Calculated properties

Cl₆RbSrTl in P312, constrained to the CsSrTlCl₆ lattice
functional: HISS
theoretical smallest direct gap: 4.311 eV

Na3Cl2Br in P-3m1
functional: r2SCAN0
theoretical smallest direct gap: 6.650 eV

InGaAl2N4 in P-42m, +0.8% biaxial strain in the (110) plane
functional: HSE06 hybrid DFT
theoretical smallest direct gap: 3.005 eV

LaCuS<sub>2</sub> in #156
functional: HSE06 hybrid DFT
theoretical smallest direct gap: 2.914 eV

Pb<sub>6</sub>ZnSTe<sub>6</sub> in #160
functional: HSE06 hybrid DFT
remark: doubtful: the cells may differ in a second way, such as a distortion that only some of them made, so their differences needn't come from the stated change
theoretical smallest direct gap: 1.110 eV

CuPt-ordered GaAlAs2 in R3m, +1.5% biaxial strain in the (0001) plane
functional: GW (G0W0@HSE06)
theoretical smallest direct gap: 1.754 eV

BaO (baria) in #194, initial structure: wurtzite
functional: HSE06 hybrid DFT
theoretical smallest direct gap: 3.507 eV
experiment: BaO (NaCl type, Fm-3m): smallest direct gap = 3.98 eV (single crystal, 2 K, direct gap at X point)

ordered Sn<sub>0.1</sub>Si<sub>0.9</sub> in #82
functional: GFN1-xTB (tight binding)
theoretical smallest direct gap: 0.824 eV

Mg4InGaP2N8 in Pm
functional: mBEEF
theoretical smallest direct gap: 2.801 eV

ordered K<sub>0.5</sub>Na<sub>0.5</sub>CuSe in #164, -2% isotropic strain within the (0001) plane
functional: mTASK
theoretical smallest direct gap: 1.665 eV

tetragonal strontium acetylide, +1.2% isotropic strain within the (110) plane
functional: PBEsol0
theoretical smallest direct gap: 4.442 eV

BaLa2SnO6 in R3, on the lattice of SrLa2SnO6
functional: DFT (PBEsol)
theoretical smallest direct gap: 3.773 eV